Cu2Co3PdSe8 in R3m was studied in DFT (r2SCAN), where its plasma frequency equals 2.80 eV, its rms electron group velocity at E_F equals 3.29 ×10⁵ m/s, its bulk resistivity × electron mean free path equals 21.8 ×10⁻¹⁶ Ω m², its smallest principal plasma frequency equals 2.73 eV, its ω_p,max equals 2.94 eV and its resistivity scaling figure of merit ρλ for the best axis equals 20.8 ×10⁻¹⁶ Ω m².

tetragonal Nb4WMn5 in P4/mmm was studied in DFT (r2SCAN), where its mean interband ε″ (800–2500 nm) equals 25.

Within DFT (r2SCAN), orthorhombic VNiPt in Pmmm is found to have an optical reflectivity R at 450 nm of 67 %, an optical reflectivity R at 550 nm of 65 %, an optical reflectivity R at 633 nm of 64 % and an optical reflectivity R at 650 nm of 63 %.

Within r2SCAN+U, rhombohedral Ce6WO12 in R-3 is found to have a plasma frequency of 0.17 eV, an rms electron group velocity at E_F of 0.11 ×10⁵ m/s, a bulk resistivity × electron mean free path of 202 ×10⁻¹⁶ Ω m², a smallest principal plasma frequency of 0.14 eV, an ω_p,max of 0.19 eV and a resistivity scaling figure of merit ρλ for the best axis of 174 ×10⁻¹⁶ Ω m².

triclinic Mg2(SO3)(SO4) in P-1 was studied in DFT (r2SCAN), where its electron m* at 14° relative to [1−11] equals 0.80 mₑ, its electron effective mass at 20° from the b axis equals 1.1 mₑ and its CB effective mass m_e* at 17° from the a* direction equals 6.4 mₑ.

Within DFT (r2SCAN), ErAu2In in Fm-3m is found to have a plasma frequency of 6.69 eV, an rms electron group velocity at E_F of 9.59 ×10⁵ m/s and a bulk resistivity × electron mean free path of 11.2 ×10⁻¹⁶ Ω m².

tetragonal Nb2Ru5CuB2 in P4/mbm was studied in DFT (r2SCAN), where its interband ε_2 at 3 eV equals 25 and its interband ε_2 at 5 eV equals 12.

Within r2SCAN+U, CaFeV(P2O7)2 in P1 is found to have a 2p orbital population per O atom (occupied states) of 5.0 and a mean energy of the filled oxygen 2p states measured from the valence band edge of -4.72 eV.